Computed values

- hexagonal C2Cr3N (P-62m), -1.6% biaxial strain in the (0001) plane: AM05 (remark: doubtful) volume per atom 8 Å³ per atom
- Li (Fm-3m), +3% biaxial strain in the (111) plane: GGA-PBEsol electronic density of states near the Fermi level (within about 0.2 eV) 0.496 states/eV per atom, Fermi velocity averaged over the Fermi surface 8.023 10⁵ m/s, total energy per atom referenced to zero strain 3.587 meV/atom, avg. in-plane stress (+ = tension) 0.834 GPa
- rhombohedral ordered Hf0.25Zr0.75O2 (R-3m): GGA-PBEsol calculated lowest direct band-gap energy E_dir 3.715 eV
- orthorhombic AlAsGaSb (Pmm2): optB88-vdW (remark: without LO-TO splitting) highest Γ-point phonon frequency 333 cm⁻¹
- Mg2SnGeO6 (R3), +2% biaxial strain in the (11-20) plane, other dimensions held: GGA-PBE me* 0.30 mₑ
- orthorhombic Ga2SeTe3Tl2 (Fmm2): GGA-PBE ΔHf -0.4 eV/atom
- tetragonal AlLaO6PbTi (P42/mmc): MACE-MPA-0 (machine-learned potential) G_Hill 101.1 GPa, VRH-averaged elastic modulus E 256.3 GPa, max. Γ phonon freq. (computed cell) 758.4 cm⁻¹, E − E(F-43m ordering) 19.37 meV/atom, isotropic Poisson ratio (VRH) 0.267, longitudinal acoustic velocity (polycrystalline average) 6.628 km/s
- orthorhombic Ba3O9SnTi2 (Pmm2): rigid-ion Morse (force field) (remark: doubtful) lowest Γ-point phonon frequency excluding acoustic modes (imaginary reported as negative) 95.93 cm⁻¹
- rhombohedral CN3Zr6 (R3): GGA-PBE ΔHf -1.3 eV/atom
- Nb2WVO8 (Cmm2): GGA-PBE (remark: not the ground state) electronic density of states near the Fermi level (within about 0.4 eV) 0.373 states/eV per atom, electron spin polarization in an energy window around EF 13.67 %, largest on-site spin moment 1.622 Bohr magnetons
- tetragonal CaO6PbTi2 (P4/mmm): MACE-MPA-0 (machine-learned potential) ΔHf -2.8 eV/atom
- hexagonal CrTe4W (P-6m2): optB88-vdW (remark: doubtful: the run may have ended in a false, metastable or unconverged electronic or spin state) total magnetic moment per atom 0.3 μB/atom
- monoclinic Ge2SSe3Sn2 (Pm), +2.25% shear strain between [001] and [100]: rVV10 harmonic mean of the directional hole effective masses 0.687 mₑ, total energy per atom referenced to zero strain 0.574 meV/atom, shear component of the stress tensor 0.312 GPa
- rhombohedral ordered In0.5Al0.5Sb (R3m): HSE06@PBE (remark: doubtful: differences from other cells or methods may come from unequal k-meshes, smearings or other settings) calculated Eg 1.1 eV
- trigonal Cd2Te3Zn (P3m1), -1.2% biaxial strain in the (0001) plane: GLLB-SC calculated lowest direct band-gap energy E_dir 1.158 eV
- trigonal NNbV (P3m1): GGA-PBEsol electronic density of states near the Fermi level (within about 0.2 eV) 0.476 states/eV per atom, Fermi velocity averaged over the Fermi surface 4.609 10⁵ m/s
- Fe3Co3S8 (R-3m), +3% biaxial strain in the (0001) plane: SevenNet-0 (machine-learned potential) volume per atom 15 Å³ per atom
- CsCl-type TiZn: GGA-PBE volume per atom 15 Å³ per atom
- orthorhombic ordered Ti5Ge2.5Si0.5 (Amm2), +3% biaxial strain in the (100) plane: GGA-PBEsol unit-cell edge length a 5.084 Å, b 13.33 Å, unit-cell edge length c 7.714 Å, ρ_calc 5.526 g/cm³, average nearest-neighbour interatomic distance 2.602 Å, minimum first-shell coordination distance d_min of Ti 2.531 Å
- In2Al2N3P (Pmm2), on the lattice of Ga2Al2N3P: rev-vdW-DF2 electronic density of states near the Fermi level (within about 0.2 eV) 0.056 states/eV per atom
- orthorhombic C3Nb2Ta (Immm), -2.25% uniaxial strain along [001]: PET-OMat-S (machine-learned potential) total energy per atom referenced to zero strain 6.945 meV/atom, longitudinal stress in uniaxial tension (+) or compression (−) -8.787 GPa
- rhombohedral CdGeMgO6Si (R3): GGA-PBE (remark: doubtful: it includes the strain energy of another functional's geometry) ΔHf -1.9 eV/atom
- TaMo3S6Se2 (Pm), -1% biaxial strain in the (001) plane: PBE+D3(BJ) total energy per atom referenced to zero strain 3.171 meV/atom, avg. in-plane stress (+ = tension) -2.581 GPa
- CdSnP2 (P3m1): PET-MAD-S 1.6 (machine-learned potential) volume per atom 26 Å³ per atom